Q: What does DFT-r2SCAN give for the neutral point defect Si_P in tetragonal Ca2 Cu4 P1 Si3 (space group P4mm) (40-atom cell)?
A: The average DOS within approximately ±0.4 eV of the Fermi level is 0.264 states/eV per atom.

Q: What does SOGGA give for the point defect In_Cd (site 2 of 3) in triclinic Cd3 Se1 Te5 Zn3 (space group P1) (1 in 6) (remark: doubtful: it includes the strain energy of another functional's geometry)?
A: The ΔE_sub is 0.80 eV.

Task: estimate the r2SCAN+D3(BJ) result for a cubic I1 K2 O6 Y1(110) slab (space group Fm-3m) (8.7 Å film).
Answer: computed minimum direct band gap 1.969 eV

Q: What does MACE-MPA-0 (machine-learned potential) give for rhombohedral La1 O6 Ru2 Sc1 (space group R3)?
A: The bulk modulus is 149 GPa.